DFT results

ScRe5B3 [Fmmm] was studied in r²SCAN, where its formation energy from the elements equals -0.27 eV/atom.

Within r2SCAN+rVV10, Li4Cu2S3 [Cmcm] is found to have a formation energy from the elements of -1.05 eV/atom.

Within r2SCAN+U, MnCr2O6 [P-1] is found to have a formation energy from the elements of -1.98 eV/atom.

RbFe(SeO3)(SeO4) [R-3m] was studied in r2SCAN+U, where its formation energy from the elements equals -1.31 eV/atom.

CsNbCl6 [Fm-3m] was studied in GGA-PBE, where its formation energy from the elements equals -1.53 eV/atom.

Within r2SCAN+rVV10, AgAuSe3 [C2/c] (spin polarization neglected) is found to have a formation energy from the elements of 0.07 eV/atom.

Within r2SCAN+rVV10, RbInSe2 [C2/c] is found to have a formation energy from the elements of -1.12 eV/atom.

Within r²SCAN, CeNi2Sb2 [P4/nmm] is found to have a formation energy from the elements of -0.70 eV/atom.

Within r²SCAN, Rb3KSe2 [R-3m] is found to have a formation energy from the elements of -1.15 eV/atom.

Within GGA-PBE, Ba2IrAuGe2 [P21] is found to have a formation energy from the elements of -0.66 eV/atom.

Within r²SCAN, M'-LuTaO4 [P2/c] is found to have a formation energy from the elements of -3.52 eV/atom.

corundum-type Ga2O3 was studied in r²SCAN, where its formation energy from the elements equals -2.07 eV/atom. Experimentally, Ga2O3 (C2/m) has a formation enthalpy of -1083.5 kJ/mol (298 K).

YbTaB2 [Amm2] was studied in r²SCAN, where its formation energy from the elements equals -0.38 eV/atom.

Within r2SCAN+U, NaMnPd2O6 [Cmcm] is found to have a formation energy from the elements of -1.18 eV/atom.

Within HSE, Li3SbSe4 [I-42m] is found to have a formation energy from the elements of -0.87 eV/atom.

Within r2SCAN+U+rVV10, PbFeU6O16 [Fm-3m] is found to have a formation energy from the elements of -3.23 eV/atom.

Within r2SCAN+rVV10, CsCrCu3As2 [Pnma] is found to have a formation energy from the elements of -0.22 eV/atom.

Within r²SCAN, UTaTe8 [P4/mcc] is found to have a formation energy from the elements of -0.43 eV/atom.

Cr2Nb4O13 [C2/m] was studied in r2SCAN+U, where its formation energy from the elements equals -2.80 eV/atom.

Ta2Ni3P [P63/mmc] was studied in r²SCAN, where its formation energy from the elements equals -0.49 eV/atom.

Within HSE, Ag2WO4 [Fmm2] is found to have a formation energy from the elements of -1.18 eV/atom. Experiment gives Ag2WO4 (phase not stated) a formation enthalpy of -221.2 kcal/mol (298 K).

Within GGA-PBE, AgPbF8 [C2/m] is found to have a formation energy from the elements of -1.28 eV/atom.

NiAlSi [P4/nmm] (no spin) was studied in r²SCAN, where its formation energy from the elements equals -0.48 eV/atom.

Cs3SbO4 [P-43m] was studied in r²SCAN, where its formation energy from the elements equals -1.62 eV/atom.

Y(OH)F2·H2O [Pnma] was studied in r2SCAN+rVV10, where its formation energy from the elements equals -2.53 eV/atom.

Within r²SCAN, IrIn4 [P4/mmm] is found to have a formation energy from the elements of -0.19 eV/atom.

LiRhS2 [R-3m] was studied in r²SCAN, where its formation energy from the elements equals -0.92 eV/atom.

Within r²SCAN, La2MnFeO6 [P2_1/c] is found to have a formation energy from the elements of -2.88 eV/atom.

ordered Cs2.5Li0.5Sb [R-3m] (spin polarization neglected) was studied in GGA-PBE, where its formation energy from the elements equals -0.41 eV/atom.

Within r²SCAN, LiLuH3 [P63/mmc] is found to have a formation energy from the elements of -0.53 eV/atom.

Li7Si2 [C2/m] was studied in GGA-PBE, where its formation energy from the elements equals -0.19 eV/atom.

Within GGA-PBEsol, Li4Ba5Cd2S9 [R3m] is found to have a formation energy from the elements of -1.55 eV/atom.